SevenNet-l3i5 (machine-learned potential) gives TaPd3Rh5 in Imm2 a lowest optical phonon frequency at Γ (imaginary shown as negative) of 90.45 cm-1.

DFT-PBEsol gives VMnIrNi in Pmmm (remark: doubtful) a lowest optical phonon frequency at Γ (imaginary shown as negative) of 152.8 cm-1.

DFT-PBEsol gives La5Cu4Al in P4/mmm a lowest optical phonon frequency at Γ (imaginary shown as negative) of 32.49 cm-1.

PET-OMat-S (machine-learned potential) predicts that V2WGe2 in P4/mbm has a lowest optical phonon frequency at Γ (imaginary shown as negative) of -63.70 cm-1.